DFT results

At the HISS level, the nitrogen-vacancy–hydrogen complex near the interface of Si3N4-capped polar Al0.25Ga0.75N (1.4 Å deep in Al0.25Ga0.75N, measured from interface 1, its cation face (0001) adjoining Si3N4) (remark: one site in one model; the passivant doesn't stay bonded at the defect; its depth differs with its charge; the same calculation in HSE06 missed its lab check) shows a (+4/+2) charge transition level above the VBM of Al0.25Ga0.75N of 0.76 eV, a (+2/+1) charge transition level above the VBM of Al0.25Ga0.75N of 3.29 eV and a (+1/0) charge transition level above the VBM of Al0.25Ga0.75N of 3.15 eV.
At the HISS level, vacant Al site near the boundary between Al2O3 and Al0.25Ga0.75N(0001) (6.0 Å deep in Al0.25Ga0.75N from interface 1, the Ga-polar (0001) face of Al0.25Ga0.75N in contact with Al2O3, 4-fold N coordinated) (remark: one site in one model; a metastable level in HSE06; the defect moves or rebonds away from this site; the same calculation in HSE06 missed its lab check) shows a (+3/+2) charge transition level above the VBM of Al0.25Ga0.75N of 1.45 eV.
According to HISS, Al_Si near the SiO2/Al0.25Ga0.75N heterointerface on the polar faces (d = 5.9 Å into a-SiO2 from the metal-polar (0001) Al0.25Ga0.75N interface (#1), 4 O nearest neighbours) (remark: one site in one model; the same calculation in HSE06 missed its lab check) has a (0/-1) charge transition level above the VBM of Al0.25Ga0.75N of 0.96 eV.